[HSE06] near-interfacial V_O in an amorphous Al2O3/In3GaZn2O8 bilayer, both layers amorphous, at a depth of 4.2 Å in amorphous In3GaZn2O8 from interface 2, 3-fold coordinated by In (remark: one site in one model; one charge is only metastable; the glass itself may hold the carrier; the defect moves or rebonds away from this site; not converged with the cell's size; a lower structure may be missing; this method missed its lab check): (+2/0) charge transition level above the VBM of amorphous In3GaZn2O8 = 2.79 eV, energy from the +2/0 transition level up to the amorphous In3GaZn2O8 CBM = -0.53 eV, (+2/0) charge transition level above the VBM of amorphous Al2O3 = 3.27 eV, energy from the +2/0 transition level up to the amorphous Al2O3 CBM = 2.16 eV
[r2SCAN] missing O atom with 2 H atoms added, near the boundary of amorphous HfO2 on amorphous In3GaZn2O8, z = 0.0 Å into amorphous HfO2, with z = 0 at interface 2 (remark: one site in one model; one charge is only metastable; includes a wider rearrangement of the stack; the same calculation in HSE06 missed its lab check): (+2/0) charge transition level above the VBM of amorphous In3GaZn2O8 = 2.45 eV